Computed values

We ran PBEsol+D3 on ordered Cd0.75Zn0.25Se (space group P-43m) and found that its me* is 0.05 m_e.